{"formula": "orthorhombic CsAlO(TeO3)", "sg": "#62", "xc": "r2SCAN", "total magnetic moment per atom [μB/atom]": 0.0}